Fe$_{6}$OF$_{11}$ in Amm2, orthorhombic by r²SCAN+U → net magnetic moment μ 0.06 Bohr magnetons per atom
V4O5F7 in P21 by r²SCAN+U → calculated minimum direct band gap 1.39 eV